Computed values

With DD-PBE0 on HSE06 geometries, we obtain for the complex formed by Hf incorporated on the Y sublattice and F incorporated on the O sublattice in cubic O3Y2 (charge -2, spin 1, on the Y site with 6 O at a mean 2.28 Å, about C1 symmetry, nucleus: Y with 5 O at 2.26 to 2.34 Å and 1 F at 2.32 Å, 3.69 Å from the atom with the most spin) (remark: hardly checked against measurements for such a metal; the orbital term is left out, and may be large; the isotropic part lacks core polarization) an A_iso(⁸⁹Y) of -10.7 MHz and a ⁸⁹Y dipolar hyperfine coupling constant T (A∥ = A_iso + 2T) of -0.81 MHz.

With r²SCAN with semicore states, we obtain for a Ga atom (bonded to 5 O at 1.89 to 2.05 Å) in amorphous In-Ga-Zn oxide (In:Ga:Zn = 1:4:1) (defect-free, quenched sample 7) (remark: such values missed their lab check; a learned potential made the glass) a ⁷¹Ga QCC (C_Q) of 17.3 MHz.

Calculations on the intermediate in the aqueous cleavage of the Si-O bond of Si(OH)2-O in the ring Si(OH)2O(SiH2O)4 (a cluster model of SiO2) by water (helped by NH3) (3 further explicit waters, etchant at 1 mol/L, associative path; at this point: adduct) with B3LYP-D4/C-PCM yield a length of the Si–O bond to the leaving group of 1.812 Å.

With r²SCAN+rVV10, we obtain for an R-type MoSi2N4 bilayer with AbBcBbA BcCaCcB stacking (anion sites in capitals, lowest plane first, at a biaxial strain of -2%) (remark: not checked against measurements) an energy of the valence band top at the Gamma point measured from the vacuum level above of -5.621 eV, a contribution of layer 1 from the bottom to the valence band maximum of 86 %, a contribution of layer 2 from the bottom to the valence band maximum of 14 %, a vacuum-aligned CBM at K (top-side vacuum reference) of -3.309 eV, a contribution of layer 1 from the bottom to the conduction band minimum of 0.00 % and a contribution of layer 2 from the bottom to the conduction band minimum of 100 %.

With HSE06, we obtain for the complex formed by Fe in an interstitial position and substitutional Zn in c-Si (most stable geometry for each charge state) a defect relaxation volume for q = 0 of 8.3 Å^3, a biaxial strain coefficient of the formation energy, (001) plane, tensile strain positive, charge state q = 0 of -64 meV/%, a strain sensitivity of the defect formation energy under [110] uniaxial tensile stress, signed minimum over orientations (q = 0) of -49 meV/% and a highest slope of formation energy vs. tensile strain among defect orientations, uniaxial stress along [110], charge 0 of -11 meV/%.

With HSE06 (partly with r²SCAN force constants) + T-matrix and Boltzmann transport, we obtain for Ir incorporated on the Ge sublattice in zincblende GeSi (F-43m) (ordered cell, neutral defect with 1 unpaired spin, defect density 1e20 cm⁻³) (remark: the same calculation in r2SCAN missed its lab check; leaves out scattering by the defect's spin or reorientation; from a small supercell, whose images affect the defect strongly; the real, disordered material conducts heat much less well) a ⟨τ_ph-def⁻¹⟩ at 0.5 THz (mass difference only) of 0.027 ns⁻¹, a ⟨τ_ph-def⁻¹⟩ at 1 THz (mass difference only) of 0.57 ns⁻¹, a ⟨τ_ph-def⁻¹⟩ at 1.5 THz (mass difference only) of 5.3 ns⁻¹, a ⟨τ_ph-def⁻¹⟩ at 2 THz (mass difference only) of 67 ns⁻¹, a ⟨τ_ph-def⁻¹⟩ at 3 THz (mass difference only) of 57 ns⁻¹ and a ⟨τ_ph-def⁻¹⟩ at 4 THz (mass difference only) of 37 ns⁻¹.

With PW6B95-D3(BJ)//ωB97X-D3(BJ), we obtain for gaseous Mo(CH3O)I3 (remark: the singlet is spin-contaminated, so the true gap may be twice this) a ΔE_ST (singlet minus triplet) of 29.5 kJ/mol.

With r²SCAN+rVV10//rev-vdW-DF2, we obtain for the reaction MoCp2Cl2* → Mo(cyclo[CCHCHCHCH])CpCl2* + H* on Mo(110) precovered with 14.3 Al per nm² (1.75 nm² cell) (remark: the same calculation in rev-vdW-DF2 missed its lab check on clean surfaces' barriers; it binds differently on the clean surface) a TS energy shift, covered minus clean surface, gas-referenced of 1.60 eV.

Calculations on SrTiO3(001) (tetragonal, TiO2-terminated), bare before adsorption of 14.9 HCl per nm² (1.21 nm^2 surface supercell) with r²SCAN+rVV10 (remark: a rebuilt layer, which a real surface needn't reach; from a provisional projection) yield a ⟨ICOHP⟩ of intact Ti–O back bonds, before modification, surface Ti sites taking up 1 added Cl of -4.60 eV and a mean ICOHP of the intact Ti–O back bonds after modification, for surface Ti bonded to 1 added Cl of -4.81 eV.

With PBEsol on r²SCAN geometries, we obtain for an extra Ir atom in amorphous Sc2O3 (charge +1, mean over cells) (remark: not checked against measurements; a learned potential made the glass; a saddle is unconfirmed; a lower path may be missing) an E_m (10 Å, from lowest-energy site) of 3.41 eV.

With HSE06, we obtain for F on O's site next to Ta on Hf's site in HfZrO4 (Pc) (polar orthorhombic phase, Hf and Zr in alternate (001) planes, charge -1, spin 1/2, on the O site with 2 Hf and 2 Zr at a mean 2.19 Å, about C1 symmetry, nucleus: O with 1 Hf at 2.09 Å, 1 Ta at 2.09 Å and 1 Zr at 2.13 Å, 2.09 Å from the atom with the most spin) (remark: this charge is never the stable one) a spin-up minus spin-down p occupation in the atom's PAW sphere of 0.017 electrons.

Calculations on C incorporated on the Ba sublattice in tetragonal BaO3Ti with r²SCAN with HSE06 band edges (remark: the perfect host is probably unstable at 0 K; the host's gap is unsure) yield an E_CBM - E(+2/0) of 0.22 eV.